Computed values

Calculations on Ba6Ga2O (space group P21/c) with Boltzmann equation in r²SCAN (remark: without scattering by electrons or spins; metallic, and in good metals electrons carry most of the heat; the lattice part leaves out scattering by electrons, so may be too high) yield a r2SCAN anisotropy ratio (max/min) of the lattice thermal conductivity κL at 300 K of 1.24, a minimum over directions of the r2SCAN lattice thermal conductivity (LTC) at 300 K of 0.62 W m-1 K-1 and an average κL at 300 K (BTE, r2SCAN) of 0.70 W m-1 K-1.
With Boltzmann equation in r²SCAN, we obtain for Gd3SbO3 (space group #12) (remark: without scattering by spins) a r2SCAN anisotropy ratio (max/min) of the lattice thermal conductivity κL at 300 K of 1.91, a minimum over directions of the r2SCAN lattice thermal conductivity (LTC) at 300 K of 1.97 W m-1 K-1 and an average κL at 300 K (BTE, r2SCAN) of 2.65 W m-1 K-1.
Calculations on RuCaO4 (space group #2) with Boltzmann equation in r²SCAN (remark: without scattering by spins) yield a r2SCAN anisotropy ratio (max/min) of the lattice thermal conductivity κL at 300 K of 1.71, a minimum over directions of the r2SCAN lattice thermal conductivity (LTC) at 300 K of 2.32 W m-1 K-1 and an average κL at 300 K (BTE, r2SCAN) of 3.03 W m-1 K-1.
With Boltzmann equation in r²SCAN, we obtain for NiTiF6 (space group R-3) (remark: without scattering by spins) a r2SCAN anisotropy ratio (max/min) of the lattice thermal conductivity κL at 300 K of 1.45, a minimum over directions of the r2SCAN lattice thermal conductivity (LTC) at 300 K of 5.35 W m-1 K-1 and an average κL at 300 K (BTE, r2SCAN) of 6.15 W m-1 K-1.
With Boltzmann equation in r²SCAN, we obtain for EuIr4In2Ge4 (space group I-42m) (remark: without scattering by electrons or spins) a r2SCAN anisotropy ratio (max/min) of the lattice thermal conductivity κL at 300 K of 1.04, a minimum over directions of the r2SCAN lattice thermal conductivity (LTC) at 300 K of 3.47 W m-1 K-1 and an average κL at 300 K (BTE, r2SCAN) of 3.51 W m-1 K-1.
With Boltzmann equation in r²SCAN, we obtain for Cs10Mo6N15 (space group R-3c) (remark: without scattering by electrons; metallic, and in good metals electrons carry most of the heat; the lattice part leaves out scattering by electrons, so may be too high) a r2SCAN anisotropy ratio (max/min) of the lattice thermal conductivity κL at 300 K of 2.25, a minimum over directions of the r2SCAN lattice thermal conductivity (LTC) at 300 K of 0.57 W m-1 K-1 and an average κL at 300 K (BTE, r2SCAN) of 0.80 W m-1 K-1.
With Boltzmann equation in r²SCAN, we obtain for Cd3HgO4 (space group #31) (remark: without scattering by electrons) a r2SCAN anisotropy ratio (max/min) of the lattice thermal conductivity κL at 300 K of 1.53, a minimum over directions of the r2SCAN lattice thermal conductivity (LTC) at 300 K of 1.50 W m-1 K-1 and an average κL at 300 K (BTE, r2SCAN) of 1.81 W m-1 K-1.
With Boltzmann equation in r²SCAN, we obtain for Y3RuO7 (space group C2221) (remark: without scattering by spins) a r2SCAN anisotropy ratio (max/min) of the lattice thermal conductivity κL at 300 K of 1.79, a minimum over directions of the r2SCAN lattice thermal conductivity (LTC) at 300 K of 1.70 W m-1 K-1 and an average κL at 300 K (BTE, r2SCAN) of 2.17 W m-1 K-1.
Calculations on ilmenite-type SnMnO3 (space group #148) with Boltzmann equation in r²SCAN (remark: without scattering by spins) yield a r2SCAN anisotropy ratio (max/min) of the lattice thermal conductivity κL at 300 K of 1.35, a minimum over directions of the r2SCAN lattice thermal conductivity (LTC) at 300 K of 6.11 W m-1 K-1 and an average κL at 300 K (BTE, r2SCAN) of 7.54 W m-1 K-1.
With Boltzmann equation in r²SCAN, we obtain for MnCuO2 (space group #12) (remark: without scattering by spins) a r2SCAN anisotropy ratio (max/min) of the lattice thermal conductivity κL at 300 K of 3.23, a minimum over directions of the r2SCAN lattice thermal conductivity (LTC) at 300 K of 9.50 W m-1 K-1 and an average κL at 300 K (BTE, r2SCAN) of 22.19 W m-1 K-1.
With Boltzmann equation in r²SCAN, we obtain for CoNa3O3 (space group #2) (remark: without scattering by spins) a r2SCAN anisotropy ratio (max/min) of the lattice thermal conductivity κL at 300 K of 1.18, a minimum over directions of the r2SCAN lattice thermal conductivity (LTC) at 300 K of 2.64 W m-1 K-1 and an average κL at 300 K (BTE, r2SCAN) of 2.87 W m-1 K-1.
Calculations on RuBaTeO6 (space group #149) with Boltzmann equation in r²SCAN (remark: without scattering by spins) yield a r2SCAN anisotropy ratio (max/min) of the lattice thermal conductivity κL at 300 K of 1.98, a minimum over directions of the r2SCAN lattice thermal conductivity (LTC) at 300 K of 3.26 W m-1 K-1 and an average κL at 300 K (BTE, r2SCAN) of 5.38 W m-1 K-1.
Calculations on Cd3SeS2 (space group #9) with Boltzmann equation in r²SCAN yield a r2SCAN anisotropy ratio (max/min) of the lattice thermal conductivity κL at 300 K of 1.16, a minimum over directions of the r2SCAN lattice thermal conductivity (LTC) at 300 K of 6.61 W m-1 K-1, a mean relative phonon linewidth at 300 K (r2SCAN) of 1.9 % and an average κL at 300 K (BTE, r2SCAN) of 7.14 W m-1 K-1.
Calculations on WUO5 (space group #17) with Boltzmann equation in r²SCAN (remark: without scattering by electrons or spins) yield a r2SCAN anisotropy ratio (max/min) of the lattice thermal conductivity κL at 300 K of 1.45, a minimum over directions of the r2SCAN lattice thermal conductivity (LTC) at 300 K of 7.76 W m-1 K-1 and an average κL at 300 K (BTE, r2SCAN) of 9.48 W m-1 K-1.
With Boltzmann equation in r²SCAN, we obtain for Y6FeSi2S14 (space group P3) (remark: without scattering by spins) a r2SCAN anisotropy ratio (max/min) of the lattice thermal conductivity κL at 300 K of 1.33, a minimum over directions of the r2SCAN lattice thermal conductivity (LTC) at 300 K of 0.93 W m-1 K-1 and an average κL at 300 K (BTE, r2SCAN) of 1.03 W m-1 K-1.
With Boltzmann equation in r²SCAN, we obtain for WYN2 (space group #62) (remark: without scattering by electrons; metallic, and in good metals electrons carry most of the heat; the lattice part leaves out scattering by electrons, so may be too high) a r2SCAN anisotropy ratio (max/min) of the lattice thermal conductivity κL at 300 K of 2.04, a minimum over directions of the r2SCAN lattice thermal conductivity (LTC) at 300 K of 16.97 W m-1 K-1 and an average κL at 300 K (BTE, r2SCAN) of 23.14 W m-1 K-1.